Computed values

Calculations on CH2CCHCCH on the (110) surface of molybdenum with RPBE//rev-vdW-DF2 (remark: the same calculation in rev-vdW-DF2 missed its lab check on binding energies) yield a harmonic free energy of adsorption at 10 Pa (200 °C) of -2.96 eV, a harmonic free energy of adsorption at 10 Pa (300 °C) of -2.64 eV and a harmonic free energy of adsorption at 10 Pa (400 °C) of -2.32 eV.